| crystal | system | method | result |
|---|---|---|---|
| intermediate species in the vapor-phase oxidative addition MoI4 + N2H4 → Mo(NH2)2I4 | S = 1, with both the original and the newly formed bonds | ωB97X-D3(BJ) | entropy at 298 K and 1 bar relative to the separated reactants -173.4 J/(mol K); total Hirshfeld charge on the first reactant's atoms -0.44 e; net spin population on the first reactant's atoms 1.97 |
| the reactant complex of the gas-phase protolysis AlF3 + (CH3)3CNH2 → Al((CH3)3CNH)F2 + HF | singlet | ωB97X-D3(BJ) | entropy at 298 K and 1 bar relative to the separated reactants -159.8 J/(mol K); total Hirshfeld charge on the first reactant's atoms -0.39 e |
| reactant adduct in the vapor-phase ligand-exchange step WH3Br2 + AlH3 → WH4Br + AlH2Br | total electron spin 1/2 | ωB97X-D3(BJ) | entropy at 298 K and 1 bar relative to the separated reactants -151.6 J/(mol K); W-Al distance (additional bond between the two reactants) 2.70 Å; W-Al Mayer bond order (additional bond between the two reactants) 0.51; H-Al distance (additional bond between the two reactants) 1.74 Å; H-Al Mayer bond order (additional bond between the two reactants) 0.38; total Hirshfeld charge on the first reactant's atoms -0.02 e |
| product complex of the gas-phase protolysis Ni(CH2CHCH2)Cp + H2O2 → Ni(OOH)Cp + CH3CHCH2 | S = 0 | ωB97X-D3(BJ) | entropy at 298 K and 1 bar relative to the separated reactants -156.6 J/(mol K); total Hirshfeld charge on the first reactant's atoms 0.22 e |
| Al(OH)2F···H2O precursor complex on the gas-phase protolysis pathway to Al(OH)3 + HF | S = 0 | ωB97X-D3(BJ) | entropy at 298 K and 1 bar relative to the separated reactants -135.1 J/(mol K); total Hirshfeld charge on the first reactant's atoms -0.29 e |
| reactant complex of the gas-phase ligand exchange Ir(EtCp)(CO)2 + Al(CH3)3 → Ir(CH3)(CO)2 + Al(EtCp)(CH3)2 | S = 0 | ωB97X-D3(BJ) | entropy at 298 K and 1 bar relative to the separated reactants -198.3 J/(mol K); Ir-Al distance (additional bond between the two reactants) 2.72 Å; Ir-Al Mayer bond order (additional bond between the two reactants) 0.34; total Hirshfeld charge on the first reactant's atoms 0.39 e |
| intermediate in the gas-phase ligand-exchange reaction RhCl(CO)2 + BBr3 → RhBr(CO)2 + BBr2Cl | in the singlet state, with the new bonds and those yet to be cleaved | ωB97X-D3(BJ) | entropy at 298 K and 1 bar relative to the separated reactants -173.6 J/(mol K); total Hirshfeld charge on the first reactant's atoms 0.21 e |
| product complex for the gas-phase ligand-exchange reaction WH3Cl2 + SiH4 → WH4Cl + SiH3Cl | total electron spin 1/2 | ωB97X-D3(BJ) | entropy at 298 K and 1 bar relative to the separated reactants -149.9 J/(mol K); W-Si distance (additional bond between the two reactants) 2.61 Å; W-Si Mayer bond order (additional bond between the two reactants) 0.59; W-H distance (additional bond between the two reactants) 1.74 Å; W-H Mayer bond order (additional bond between the two reactants) 0.57; H-Si distance (shorter additional bond between the two reactants) 1.85 Å |
| reactant adduct in the vapor-phase ligand-exchange step W(CH3)6 + AlCl3 → W(CH3)5Cl + Al(CH3)Cl2 | S = 0 | ωB97X-D3(BJ) | entropy at 298 K and 1 bar relative to the separated reactants -156.7 J/(mol K); total Hirshfeld charge on the first reactant's atoms 0.32 e |
| the product complex of the gas-phase ligand exchange HfI4 + Ga(CH3)3 → Hf(CH3)I3 + Ga(CH3)2I | singlet | ωB97X-D3(BJ) | entropy at 298 K and 1 bar relative to the separated reactants -159.6 J/(mol K); I-Ga distance (additional bond between the two reactants) 2.68 Å; I-Ga Mayer bond order (additional bond between the two reactants) 0.54; total Hirshfeld charge on the first reactant's atoms 0.04 e |
| product complex of RhF6 + CH3C(O)OH → Rh(CH3C(O)O)F5 + HF (gas-phase protolysis) | quartet PES | ωB97X-D3(BJ) | entropy at 298 K and 1 bar relative to the separated reactants -127.5 J/(mol K); total Hirshfeld charge on the first reactant's atoms -0.44 e; net spin population on the first reactant's atoms 2.02 |
| reactant complex of the gas-phase abstraction Rh(EtCp)(cod) + CH3 → Rh(cyclo[C(CHCH3)CHCHCHCH])(cod) + CH4 | doublet; cod: 1,5-cyclooctadiene | ωB97X-D3(BJ) | entropy at 298 K and 1 bar relative to the separated reactants -98.7 J/(mol K); total Hirshfeld charge on the first reactant's atoms -0.02 e; net spin population on the first reactant's atoms 0.03 |
| reactant complex of the gas-phase reaction HfCp2Cl2 + cyclo[OSiH2OSiH2OSiH2] → Hf(OSiH2OSiH2OSiH2(cyclo[CHCHCHCHCH]))CpCl2 | singlet; second reactant: a molecular model of a siloxane ring of three Si; surface modeled: silica | ωB97X-D3(BJ) | entropy at 298 K and 1 bar relative to the separated reactants -169.3 J/(mol K); total Hirshfeld charge on the first reactant's atoms 0.10 e |
| reactant complex (RC) for the abstraction Zn(C2H5)2(g) + NH2(g) → Zn(C2H4)(C2H5)(g) + NH3(g) | total electron spin 1/2 | ωB97X-D3(BJ) | entropy at 298 K and 1 bar relative to the separated reactants -121.4 J/(mol K); Zn-N distance (additional bond between the two reactants) 1.83 Å; Zn-N Mayer bond order (additional bond between the two reactants) 0.98; total Hirshfeld charge on the first reactant's atoms 0.30 e; net spin population on the first reactant's atoms 0.98 |
| the reactant complex of the gas-phase protolysis Ta(CH3)3Cl2 + CH3OH → Ta(CH3O)(CH3)3Cl + HCl | singlet | ωB97X-D3(BJ) | entropy at 298 K and 1 bar relative to the separated reactants -158.4 J/(mol K); total Hirshfeld charge on the first reactant's atoms -0.18 e |
| intermediate of the gas-phase ligand exchange Ni(CH2CHCH2)Cp + Al(C2H5)3 → Ni(C2H5)Cp + Al(CH2CHCH2)(C2H5)2 | in the singlet state, with the new bonds and those yet to be cleaved | ωB97X-D3(BJ) | entropy at 298 K and 1 bar relative to the separated reactants -211.8 J/(mol K); Ni-Al distance (additional bond between the two reactants) 2.75 Å; Ni-Al Mayer bond order (additional bond between the two reactants) 0.16; total Hirshfeld charge on the first reactant's atoms 0.07 e |
| product complex of the gas-phase ligand exchange Al(C2H5)2(CH3) + Al(CH3)3 → Al(C2H5)(CH3)2 + Al(C2H5)(CH3)2 | S = 0 | ωB97X-D3(BJ) | entropy at 298 K and 1 bar relative to the separated reactants -215.1 J/(mol K); Al-Al distance (additional bond between the two reactants) 2.55 Å; Al-Al Mayer bond order (additional bond between the two reactants) 0.25; Al-C distance (additional bond between the two reactants) 2.13 Å; Al-C Mayer bond order (additional bond between the two reactants) 0.60; total Hirshfeld charge on the first reactant's atoms -0.15 e |
| the reactant complex of the gas-phase ligand exchange Ti(N(CH3)2)3Cp + AlCl3 → Ti(N(CH3)2)3Cl + AlCpCl2 | singlet | ωB97X-D3(BJ) | entropy at 298 K and 1 bar relative to the separated reactants -215.7 J/(mol K); N-Al distance (additional bond between the two reactants) 1.94 Å; N-Al Mayer bond order (additional bond between the two reactants) 0.66; total Hirshfeld charge on the first reactant's atoms 0.36 e |
| complex of Al(C2H5)3 with atomic chlorine that precedes the gas-phase abstraction yielding Al(CH3CH)(C2H5)2 and HCl | total electron spin 1/2 | ωB97X-D3(BJ) | entropy at 298 K and 1 bar relative to the separated reactants -106.9 J/(mol K); Al-Cl distance (additional bond between the two reactants) 2.14 Å; Al-Cl Mayer bond order (additional bond between the two reactants) 1.08; total Hirshfeld charge on the first reactant's atoms 0.27 e; net spin population on the first reactant's atoms 0.98 |
| reactant complex of the gas-phase ligand exchange NbH3Cp2 + Al(CH3)3 → NbH3(CH3)Cp + Al(CH3)2Cp | S = 0 | ωB97X-D3(BJ) | entropy at 298 K and 1 bar relative to the separated reactants -174.4 J/(mol K); Nb-Al distance (additional bond between the two reactants) 3.42 Å; Nb-Al Mayer bond order (additional bond between the two reactants) 0.23; H-Al distance (additional bond between the two reactants) 1.80 Å; H-Al Mayer bond order (additional bond between the two reactants) 0.23; total Hirshfeld charge on the first reactant's atoms 0.30 e |
| intermediate along the gas-phase ligand metathesis MoCl5 + Al(N(CH3)2)3 → Mo(N(CH3)2)Cl4 + Al(N(CH3)2)2Cl | doublet, both the original and the newly formed bonds present | ωB97X-D3(BJ) (ωB97X-V for some structures) | entropy at 298 K and 1 bar relative to the separated reactants -201.1 J/(mol K) |
| product complex for the gas-phase ligand-exchange reaction GaF3 + SiH(CH3)3 → GaHF2 + SiF(CH3)3 | S = 0 | ωB97X-D3(BJ) | entropy at 298 K and 1 bar relative to the separated reactants -142.5 J/(mol K); total Hirshfeld charge on the first reactant's atoms -0.23 e |
| reactant complex (RC) for the abstraction ScBr3(g) + SiCl3(g) → ScBr2(g) + SiBrCl3(g) | total electron spin 1/2 | ωB97X-D3(BJ) | entropy at 298 K and 1 bar relative to the separated reactants -155.4 J/(mol K); Sc-Cl distance (additional bond between the two reactants) 2.56 Å; Sc-Cl Mayer bond order (additional bond between the two reactants) 0.44; total Hirshfeld charge on the first reactant's atoms -0.21 e; net spin population on the first reactant's atoms 0.12 |
| the reactant complex of the gas-phase protolysis Al(CH3CH(CH3)O)(CH3)F + HF → Al(CH3CH(CH3)O)F2 + CH4 | singlet | ωB97X-D3(BJ) | entropy at 298 K and 1 bar relative to the separated reactants -129.7 J/(mol K); total Hirshfeld charge on the first reactant's atoms -0.14 e |
| the reactant complex of the gas-phase protolysis TiBr4 + CH3SH → Ti(CH3S)Br3 + HBr | singlet | ωB97X-D3(BJ) | entropy at 298 K and 1 bar relative to the separated reactants -146.2 J/(mol K); total Hirshfeld charge on the first reactant's atoms -0.23 e |
| intermediate in the gas-phase ligand-exchange reaction WH(O)2Cl + BH3 → WH2(O)2 + BH2Cl | singlet, whose only reacting bonds are the old W-Cl and the new W-H, off the path | ωB97X-D3(BJ) | entropy at 298 K and 1 bar relative to the separated reactants -132.2 J/(mol K); O-B distance (additional bond between the two reactants) 1.36 Å; O-B Mayer bond order (additional bond between the two reactants) 1.11; total Hirshfeld charge on the first reactant's atoms -0.07 e |
| product complex for the gas-phase ligand-exchange reaction SiH2Br2 + AlH3 → SiH3Br + AlH2Br | S = 0 | ωB97X-D3(BJ) | entropy at 298 K and 1 bar relative to the separated reactants -128.1 J/(mol K); Br-Al distance (additional bond between the two reactants) 2.62 Å; Br-Al Mayer bond order (additional bond between the two reactants) 0.39; total Hirshfeld charge on the first reactant's atoms 0.06 e |
| the reactant complex of the gas-phase ligand exchange Sb(N(CH3)2)3 + Al(CH3)3 → Sb(N(CH3)2)2(CH3) + Al(N(CH3)2)(CH3)2 | singlet | ωB97X-D3(BJ) | entropy at 298 K and 1 bar relative to the separated reactants -203.7 J/(mol K); total Hirshfeld charge on the first reactant's atoms 0.34 e |
| reactant complex of the gas-phase protolysis WH2Cp2 + HBr → WH2CpBr + CpH | S = 0 | ωB97X-D3(BJ) | entropy at 298 K and 1 bar relative to the separated reactants -130.7 J/(mol K); total Hirshfeld charge on the first reactant's atoms 0.11 e |
| reactant complex (RC) for gas-phase formation of MoH(Si(OSiH3)3)(CO)5 from Mo(CO)5 and SiH(OSiH3)3 | singlet; second reactant: a molecular model of a hydride; surface modeled: silica | ωB97X-D3(BJ) | entropy at 298 K and 1 bar relative to the separated reactants -192.3 J/(mol K); Mo-O distance (additional bond between the two reactants) 2.35 Å; Mo-O Mayer bond order (additional bond between the two reactants) 0.13; total Hirshfeld charge on the first reactant's atoms -0.07 e |
| the product complex of the gas-phase ligand exchange TiF4 + Ga(CH3)3 → Ti(CH3)F3 + Ga(CH3)2F | singlet | ωB97X-D3(BJ) | entropy at 298 K and 1 bar relative to the separated reactants -149.1 J/(mol K); F-Ga distance (additional bond between the two reactants) 1.99 Å; F-Ga Mayer bond order (additional bond between the two reactants) 0.38; total Hirshfeld charge on the first reactant's atoms -0.25 e |
| the reactant complex of the gas-phase protolysis Rh(Me-amd)(CO)2 + HBr → RhBr(CO)2 + HMe-amd | singlet; HMe-amd: N,N'-dimethylacetamidine, Me-amd: N,N'-dimethylacetamidinate | ωB97X-D3(BJ) | entropy at 298 K and 1 bar relative to the separated reactants -140.7 J/(mol K); Rh-H distance (additional bond between the two reactants) 2.03 Å; Rh-H Mayer bond order (additional bond between the two reactants) 0.13; total Hirshfeld charge on the first reactant's atoms 0.12 e |